- SrCa5O6 (space group C2/m), (001)-plane biaxial strain: -0.5%: r2SCAN lowest optical phonon at the zone centre (negative if imaginary) 155.2 cm⁻¹, mean electronic relative permittivity 3.530, long-wavelength refractive index (mean over directions) 1.879
- LiBaGaSb2 (space group I-4m2), in the unit cell of LiBaInSb2: r2SCAN mean distance to the nearest neighbour 3.015 Å, mean distance from the Ga site to its 8 nearest neighbours 3.012 Å
- CsAlH2 (space group Cmcm): LAK hole mass (harmonic mean over directions) 0.332 m_e
- La2Ag3Si (space group Pmm2): r2SCAN (remark: doubtful: it relaxed to a cell whose proportions differ from the given one's by over 8%) lowest optical phonon at the zone centre (negative if imaginary) 49.78 cm⁻¹